GeSb2Te4, atomically thin sheet, -2% in-plane biaxial strain / DFT-PBE / average nearest-neighbor distance ⟨dNN⟩ 2.961 Å / height difference Δz between the highest and lowest atoms 11.33 Å / d_min(Ge–first shell) 2.805 Å / distance from germanium to the furthest atom in its first coordination sphere 2.805 Å
hexagonal Sc2ZnSnO6 in No. 187, cell parameters taken from Sc2CdSnO6 / DFT-PBEsol / average nearest-neighbor distance ⟨dNN⟩ 2.057 Å / ⟨d⟩ from the Zn site to its 3 NNs 2.037 Å